We ran r2SCAN on Sb on Hf's site in HfZrO4 (Pc) (net spin 1 μB at charge -2 and 0 μB at charge -3, in a metastable form at charge -3) (remark: one charge is never the lowest (negative U); the same atoms are lower as another defect; the host also self-traps holes; from an extrapolated curve; such barriers missed their lab check, and real ones can be far lower) and found that its Marcus activation energy for hole capture by the defect in charge state -3 is 1.83 eV.
We ran DD-PBE0 on HSE06 geometries on a substitutional aluminum impurity at the zirconium site adjacent to a substitutional germanium impurity at the zirconium site (Al_Zr–Ge_Zr) in baddeleyite (ZrO2) (charge 0, spin 1/2, about C1 symmetry) (remark: a lower, rearranged state exists) and found that its total aluminum spin population is -0.01 electrons, its total germanium spin population is -0.01 electrons, its total oxygen spin population is 1.02 electrons and its total zirconium spin population is -0.01 electrons.
When gaseous GeCl3(dmae) (name: trichloro(2-dimethylaminoethoxy)germane) is calculated with binary-encounter-Bethe (BEB) theory on G0W0 levels//ωB97X-D3(BJ) (remark: not checked against measurements), the electron energy at the ionization cross section maximum is 73 eV.
We ran rev-vdW-DF2 on an ordered monolayer of the amine C8H19N (R-NH2 → RNH2*, R = octyl) on bare Ag(111) substrate (5.56 molecules per nm², 2 per cell) (remark: not checked against measurements) and found that its work function Φ of the uncoated substrate is 4.77 eV.
When the decomposition of adsorbed Ti(CH3)Cl3 to adsorbed Ti(CH2)Cl3 and adsorbed H on silicon-terminated C54 TiSi2(111) with 17.6 preadsorbed titanium atoms per square nanometer (1.36 nm² cell) is calculated with r2SCAN+rVV10//rev-vdW-DF2 (remark: the same calculation in rev-vdW-DF2 missed its lab check on clean surfaces' barriers; the program warned about an electronic state; the clean surface was searched harder than the layer; the clean surface's value is doubtful), the ΔE_TS relative to the clean surface (gas-phase reference for both) is -5.17 eV.
We ran ωB97M-V/SMD//B3LYP-D4 with no outer waters on [Cu(C8H4O4)(H2O)2]⁻(aq) (T-shaped, singlet, ligand bound by 1 carboxyl O; ligand, in any protonation state: phthalate) and found that its HOMO energy level (E_HOMO) is -8.425 eV, its LUMO level (possibly a diffuse orbital) is 0.629 eV, its continuum solvation free energy ΔG_solv is -370.5 kJ mol⁻¹ and its dipole moment (origin at the center of mass) is 11.13 D.
We ran r2SCAN ΔSCF on r2SCAN+rVV10 geometries on a surface Ti atom (bonded to 5 O, and to Cl of the adsorbate; 0.8 Å below the adsorbate-free surface's top heavy atom; one of 2 alike) beside intact adsorbed SiH2Cl2 on clean anatase TiO2(101) surface (coverage 0.86 per nm²) (remark: its lab check passed, but had no case like this; its calibration, in a metal, may not carry over; at best metastable, as a reacted form is lower; less sure for a transition metal in a compound) and found that its Ti 2p3/2 core ionization energy (relative to the vacuum level of the surface with no adsorbate, calibrated using one experimental peak) is 463.29 eV.
When the ligand transfer F* + Zn(C2H5)2 → C2H5* + ZnF(C2H5), which hands C2H5 to a top La atom (originally bonded to 9 F) on LaF3(0001) (1.33 nm² cell) is calculated with rev-vdW-DF2//r2SCAN+rVV10 (remark: not checked against measurements), the binding energy of the reactant on the surface before reaction (negative if bound) is -0.52 eV, the reaction energy ΔE = E(separated products) − E(separated reactants) is 1.76 eV, the reaction energy to the adsorbed products, referenced to the separated reactants, excluding desorption is 1.03 eV and the energy to desorb the gaseous product is 0.74 eV.
We ran HSE06 on r2SCAN+rVV10 geometries on 2H-MoS2:Ge (P63/mmc, [Ge] = 7.7×10²⁰ cm⁻³, 2.08% of S sites) (bulk layered crystal, periodic array of neutral dopants, at the undoped r2SCAN+rVV10 lattice, no spin-orbit coupling) (remark: not checked against measurements; the valence band edge is ill-defined) and found that its doping-induced shift of the lowest sublevel of the split valence band edge is -0.187 eV, its SW of the lowest VBM sublevel is 58 %, its ΔE on doping of the 2nd-lowest split VBM level is 0.560 eV and its SW of the 2nd-lowest VBM sublevel is 39 %.
We ran HSE06 on r2SCAN geometries on an H atom (of a hydroxyl; nearest O at 0.973 and 2.23 Å; its O has In at 2.17 Å (which has 5 O), Zn at 2.25 Å (5 O), In at 2.37 Å (5 O)) at an O vacancy holding two H (charge +2; as one H on metal and a hydroxyl; the missing O was bonded to 1 In and 2 Zn; nearest metals Zn at 1.9 Å, Zn at 2.0 Å, In at 2.2 Å, Zn at 2.7 Å and Zn at 3.1 Å) in amorphous phase of In-Ga-Zn-O with 5:1:6 cation stoichiometry (remark: such values missed their lab check, which had only other elements; a learned potential made the glass) and found that its ²H quadrupole coupling constant C_Q is 0.279 MHz and its quadrupolar asymmetry parameter η_Q is 0.06.
When random substitution of rhodium by copper in Rh (No. 225) (5.8 per 100 lattice sites, atoms at rest, averaged over directions) is calculated with r2SCAN + Kubo-Greenwood on PBEsol geometries, the residual resistivity ρ_0 is 14.5 μΩ-cm and the specific residual resistivity of the defects ρ_0/c is 2.5 μΩ cm per % of sites.
When La at the Mo(110)/α-Al2O3(0001) coincidence interface with Al-terminated α-Al2O3 (substituting for Mo 0.2 Å from the interface plane, one solute atom per 0.77 nm², matched at 11:4 surface cells, rotated by 7.1°, Al2O3 strained by 2.4% and -3.9%) is calculated with r2SCAN (remark: not checked against measurements; an idealized interface, with no sites tried inside the Al2O3; the cell's two interfaces act on each other across the thin layer; an atom of the other material was displaced; the solute relaxes over 1 Å off that site), the impurity segregation energy with respect to the substitutional position in bulk Mo (negative = attractive) is -4.76 eV.
When a substitutional silicon impurity at the lanthanum site adjacent to a substitutional strontium impurity at the lanthanum site (Si_La–Sr_La) in hexagonal La2O3 (charge 0, C1 but nearly Cs symmetry) is calculated with HSE06 at r2SCAN's lattice, the average Si–O bond length over 4 bonds to the defect Si is 1.653 angstrom.
When a substitutional fluorine impurity at the oxygen site adjacent to a substitutional yttrium impurity at the hafnium site (F_O–Y_Hf) in monoclinic HfO2 (No. 14) (in its lowest form at each charge) is calculated with HSE06 (remark: not checked against measurements), the defect relaxation volume in charge state +1 at E_F = E_VBM is 6.4 Å^3 and the relaxation volume for q = +1, E_F at the CBM is 6.5 Å^3.
We ran transition-state theory on r2SCAN+rVV10 on the reaction Si-O + NH3 → Si-NH2 + H-O of one molecule with one Si-O bond in a-Y2Si2O7 (at one 1.65 Å bond picked for a low product, with the attacked Si bonded to 4 O, and the leaving O to 1 Si and 2 Y at angles of 92° and 122° to the bond) (remark: not checked against measurements; a learned potential made the glass; other bonds change too; may be several orders of magnitude too high; the search is unsure in glasses with a metal; includes the molecule's move from another atom, where it may react more easily; rough, as the saddle's unstable mode wasn't resolved; no tunnelling or back reaction) and found that its log10 of the rate constant in s⁻¹ from the pre-reaction complex at 25 °C is -0.2.
We ran r2SCAN on a Zn atom (bonded to 4 O; 2.76 Å from the defect) at interstitial H (charge -1; as a hydroxyl; nearest metals Ga at 2.5 Å, In at 2.6 Å, In at 2.7 Å, Zn at 2.8 Å and In at 2.8 Å) in amorphous phase of In-Ga-Zn-O with 3:1:1 cation stoichiometry (remark: not checked against measurements; a learned potential made the glass; it may ionize in a larger cell; metals trap two of the electrons, and in HSE06 such forms are almost never as stable as charge +1; without the cell's charged background, about 0.2 eV higher per unit of positive charge; with the core hole its sign may differ) and found that its initial-state Zn 1s binding energy relative to the average for zinc in the defect-free film is 0.78 eV and its initial-state ΔBE(Zn 1s) vs. the same atom without the defect is 0.35 eV.
We ran HSE06 on r2SCAN geometries on heavily Ga-doped diamond (Fd-3m, doping concentration 5.5 × 10²¹ cm⁻³, 3.12% of C lattice sites) (periodic array of neutral dopants, at the undoped r2SCAN lattice, no spin-orbit coupling) (remark: not checked against measurements; its carriers are neither clearly free nor bound; the valence band edge is ill-defined) and found that its ⟨E⟩ of the Ga p level in the valence band w.r.t. the valence band top is -0.23 eV, its bottom of the Ga p level in the valence band (above the valence band edge) is -0.55 eV, its upper bound of the Ga p resonance in the valence band relative to the VBM is -0.03 eV, its percentage filling of the Ga-p level within the valence band is 100 % and its share on Ga of the Ga p level in the valence band is 26 %.
When the reaction 3 HfCpCl3(g) + 11/2 (CH3)2NNH2(g) → Hf3N4(s) + 3 CpH(g) + 11/2 CH3NCH2(g) + 3/2 H2(g) + 1/2 N2(g) + 9 HCl(g) + 1/2 NH3(g) is calculated with RPBE//rev-vdW-DF2 (remark: this method missed its lab check, putting depositions too far uphill), the electronic energy of reaction is 7.36 eV, the Gibbs free energy change at 200 °C for gaseous reactants and products each at 1 bar is -2.12 eV, the Gibbs free energy change at 300 °C for gaseous reactants and products each at 1 bar is -3.69 eV and the Gibbs free energy change at 400 °C for gaseous reactants and products each at 1 bar is -5.27 eV.
We ran r2SCAN+rVV10//rev-vdW-DF2 on *OCHC(C)CHO → *CHC(C)CHO + *O over Ir(100) (remark: not checked against measurements) and found that its energy change of the surface reaction, each species adsorbed on its own is 0.64 eV.
We ran r2SCAN+rVV10 on r2SCAN geometries on cleavage along a (0001) plane doped with Ge at Ru sites in Ru (No. 194) (3.95 Ge per nm² or 1 per 4 primitive cells of the plane, neutral cell, cut between atomic planes 2.13 Å apart) (remark: not checked against measurements; r2SCAN probably overstates the clean faces' magnetism) and found that its Griffith work of fracture after relaxation (both fracture surfaces together) is 5.54 J m⁻².
When a Ga atom (bonded to 4 O; 3.36 Å from the defect) at an O vacancy holding two H (charge +2; as one H on metal and a hydroxyl; the missing O was bonded to 2 Ga and 1 Zn; nearest metals Ga at 1.8 Å, Ga at 1.9 Å, Zn at 2.6 Å, Zn at 3.2 Å and Ga at 3.4 Å) in amorphous phase of In-Ga-Zn-O with 1:3:6 cation stoichiometry is calculated with LAK on r2SCAN geometries (remark: such values missed their lab check; a learned potential made the glass), the ⁷¹Ga quadrupole coupling C_Q (eQV_zz/h) is 10.9 MHz.
When BaSnO3 (No. 221) (cubic perovskite structure, in tension along [111], other stresses relaxed) is calculated with r2SCAN (remark: past the first instability in r2SCAN), the minimum phonon frequency over q-points commensurate with a small supercell at a tensile strain of 12.5% (excluding acoustic modes at Γ, imaginary given as negative) is -3.22 THz, the minimum phonon frequency over q-points commensurate with a small supercell at a tensile strain of 20% (excluding acoustic modes at Γ, imaginary given as negative) is -5.75 THz and the minimum phonon frequency over q-points commensurate with a small supercell at a tensile strain of 30% (excluding acoustic modes at Γ, imaginary given as negative) is -10.32 THz.
We ran HSE06 on r2SCAN+rVV10 geometries on tetragonal (P42/nmc) ZrO2 with V on 3.12% of the cation sites and N on 1.56% of the anion sites (stress-free, one quasi-random Zr31VO63N cell) (remark: not checked against measurements) and found that its computed bandgap (counting any defect levels) is 4.13 eV.
When a V_O filled by one H in amorphous In-Nb-O, In:Nb = 5:1 (mean over sites, Fermi level at the conduction band minimum, against ½O2 and ½H2) is calculated with HSE06 (relaxed in HSE06) (remark: a learned potential made the glass; not checked against measurements; single trapped electrons weren't searched, and may be lower in hybrids), the charged-state formation energy (q = +1) is 3.07 eV.
We ran TASK on r2SCAN+rVV10 geometries on 2H-MoTe2 (P63/mmc) with Re on 2% of the Mo sites (2.6×10²⁰ cm⁻³) (bulk layered crystal, periodic array of neutral dopants, at the undoped r2SCAN+rVV10 lattice, site symmetry mm2, no spin-orbit coupling) (remark: not checked against measurements; another form is close in energy, and other methods may prefer it; one dopant per cell can't show mixed charge states) and found that its free-carrier-to-dopant ratio n_free/N_dop (carriers in host bands) is 0.00.
We ran RPBE on r2SCAN+rVV10 geometries on a shorted capacitor of wurtzite Al0.67Sc0.33N (0001) between W(110) electrodes (8 cation planes thick, ordered alloy with zigzag chains of the rarer cation, bcc W strained to fit the film, abrupt single-domain model, with 2/3 N added for each outermost cation at its top interface, polarized toward the top interface) (remark: the same calculation in HSE06 missed its lab check) and found that its electron barrier height for polarization directed away from the interface is 0.79 eV, its conduction-band offset from the electrode Fermi level (P toward the interface) is 1.81 eV, its p-type Schottky barrier with polarisation pointing away from the interface is 2.22 eV and its p-type Schottky barrier with polarisation pointing towards the interface is 1.20 eV.
We ran rev-vdW-DF2 on hydrogen interstitial in the subsurface region of Al3Ta(110) (Al-terminated) (1.4 H atoms/nm², most stable site 2.15 to 5 Å deep) and found that its vertical position of H above the clean surface's outermost atoms is -3.80 angstrom, its nearest-neighbor H–Ta distance is 1.83 angstrom, its nearest-neighbor H–Al distance is 1.93 angstrom and its Bader effective charge of H is -1.08 e.
When the etch step (*N)2(*NH)SiF + HCl(g) → (*N)2SiClF···*NH2 (HCl adding across the Si-N back bond (to *NH)) on NH2/NH-terminated a-Si3N4 (4.3 NH2 nm⁻², 4.3 NH nm⁻²) (at the Si that starts bonded to F at 1.61, N at 1.70, N at 1.78 and N at 1.82 Å, 1.16 nm² cell) is calculated with r2SCAN+rVV10 (remark: this method missed its lab check on barriers; a barrierless path may exist; a higher saddle may lie on the way; its edge-sharing tetrahedra may be unusually reactive; one patch of a glass that a learned potential made; one site of one small amorphous model; other bonds change too; the surface is metastable, as it has a lower form), the barrier height relative to the separated reactants is 0.20 eV and the reverse activation energy is 2.56 eV.
We ran PBE0-D3(BJ) on r2SCAN+rVV10 geometries on the reaction Si-H + HCl → Si-Cl + H2 of one molecule with one Si-H bond in H12Si108 model of a-Si:H with 10% H (at one 1.49 Å bond picked as typical, with the attacked Si bonded to 2 H and 2 Si, and the leaving H to 1 Si) (remark: the same calculation in r2SCAN+rVV10 missed its lab check on reaction energies; a learned potential made the glass; some cells of the glass have a lower form) and found that its reaction energy (relative to the gas-phase molecule and pristine glass, by-product in the gas phase, negative if exothermic) is -0.25 eV.
We ran HSE06-D3(BJ)//r2SCAN+rVV10 on the reaction Ge-H* + AlCl3 → Ge-AlCl2* + HCl (ligand exchange on a hydrogen-ended surface) on Ge(100) (2×1) surface with two H per dimer, one on each dimer atom (1.28 nm² cell) (remark: not checked against measurements; other bonds change too) and found that its net reaction energy including product desorption, from separated reactants to separated products is 0.52 eV, its reaction energy to the adsorbed product state, referenced to the separated reactants, before desorption is -0.09 eV and its desorption energy of the volatile product is 0.61 eV.
When a Zn atom (bonded to 5 O; to 4 O without the defect; 3.72 Å from the defect) at an O vacancy (charge +2; the missing O was bonded to 2 In and 1 Ga; nearest metals In at 2.0 Å, Ga at 2.1 Å, Ga at 2.5 Å, In at 2.7 Å and Ga at 3.3 Å) in a-InGaZnO4 model prepared by cooling at 3 K/ps is calculated with r2SCAN (remark: such values missed their lab check; a learned potential made the glass), the C_Q (e²qQ/h) of ⁶⁷Zn is 15.0 MHz and the quadrupolar asymmetry parameter η_Q is 0.81.
When a freestanding (001)-oriented ZrO2 thin film 6 cation layers thick, cut from the ferroelectric orthorhombic Pca2_1 phase (polar axis c, 1×2 cell, with 2 × (OH⁻ added on the positive face and H⁺ added on the negative face), doped with 2 Y for Zr and 1 O vacancy per 53 Å² cell, dopants in the outermost cation layer at the polarization's positive face) is calculated with r2SCAN+rVV10 (remark: not checked against measurements; includes a lasting rearrangement of the host), the energy of solution of cubic bixbyite Y2O3 with formation of monoclinic ZrO2 is -0.222 eV per Y.